Calculated properties

1. zirconium carbide in Fm-3m, cubic, Re diffusing by the vacancy mechanism, substitutional on the Zr site, paired with V_Zr: DFT (r2SCAN) Q$_{Bader}$(Re), lowest-energy state 1.13 e, magnetic moment of Re in the lowest-energy state 0 μ_B, defect relaxation volume in the ground state -4.1 Å3, shortest Re-C distance in the lowest-energy state 1.93 angstrom
2. tantalum hemicarbide in P-3m1, trigonal, interstitial Re diffusion: DFT (r2SCAN) q$_{Bader}$(Re) at the transition state -0.99 e, transition-state rhenium magnetic moment 0 μ_B, saddle-point relaxation volume 24.3 Å3, d$_{min}$(Re-C) at the TS 2.07 angstrom, d$_{min}$(Re-Ta) at the TS 2.24 angstrom
3. substitutional Re on the Ni site in amorphous Ni$_{50}$Ta$_{50}$, arithmetic mean over sites: DFT (r2SCAN) (remark: a learned potential made the glass) Bader charge on the Re atom -1.04 e, Bader region volume of the Re atom 18.6 Å3, local moment on the Re atom 0 μ_B, shortest interatomic distance from Re 2.45 angstrom
4. amorphous Ru$_{70}$Ta$_{30}$ with one added Re atom, largest interstitial voids as initial sites, relaxed, arithmetic mean over sites: DFT (r2SCAN) (remark: a learned potential made the glass) Bader charge of Re at the transition state of the easiest hop -0.06 e, volume of the Bader basin of Re at the easiest hop's saddle 16.1 Å3, local magnetic moment of Re at the transition state of the lowest-barrier jump 0 μ_B, closest-atom distance from Re at the transition state of the lowest-barrier diffusion hop 2.44 angstrom